Simulation summary

Compound & Symmetry & Method & Minimum holmium–chlorine bond distance d$_{min}$ [Å] & Minimum holmium–sulfur bond distance d$_{min}$ [Å] \\
\hline
HoSCl & Pmmn & r²SCAN+rVV10 & 2.64 & 2.69 \\